{"compound": "(110) face of bare tantalum", "system": "ordered monolayer of the carboxylic acid C12H24O2 (R-COOH → RCOO* + ½ H2, R = undecyl), 5.21 molecules/nm², 2 per cell", "method": "optB88-vdW on rev-vdW-DF2 geometries", "remark": "not checked against measurements; noisy by about 0.05 eV", "work function of the uncoated surface [eV]": 4.99}
{"compound": "reaction MoO2(acac)2* → MoO2(acac)* + acac* on Mo(321) precovered with 7.8 O per nm²", "system": "1.67 nm² cell, acac: acetylacetonate", "method": "harmonic transition-state theory on optB88-vdW//rev-vdW-DF2", "remark": "the same calculation in rev-vdW-DF2 missed its lab check on clean surfaces' barriers; DFT didn't follow the whole path; may be too fast, as any rise to the separated fragments isn't counted", "log10 of the forward rate constant in s⁻¹ (200 °C)": 2.3, "log10 of the forward rate constant in s⁻¹ (300 °C)": 4.1, "log10 of the forward rate constant in s⁻¹ (400 °C)": 5.5, "log10 of the reaction probability per collision from the gas (300 °C, if the layer doesn't block it)": 0.0}